Simulation summary

When *BH2OH → *BHOH + *H over Mo(321) is calculated with rev-vdW-DF2 (remark: this method missed its lab check), the activation energy from the adsorbed reactant is 0.22 eV and the ETS − E(gas-phase reactant) is -1.88 eV.

We ran rev-vdW-DF2 on CH2* → CH* + H* on the Si-terminated Mo5Si3(110) surface (remark: this method missed its lab check) and found that its activation energy from the adsorbed reactant is 0.59 eV.

We ran optB88-vdW//rev-vdW-DF2 on the reaction Ru(Cp)* → Ru* + (Cp)* on Ru(0001) (remark: the same calculation in rev-vdW-DF2 missed its lab check; DFT didn't follow the whole path) and found that its activation energy from the adsorbed reactant is 0.97 eV.

When SiBrCl3* → SiBrCl2* + Cl* on the Si-terminated Mo3Si(110) surface is calculated with RPBE//rev-vdW-DF2 (remark: an adsorbed state has a lower form, perhaps behind a barrier; DFT didn't follow the whole path; the reactant is unbound in this method, so this means little), the activation energy from the adsorbed reactant is 0.44 eV.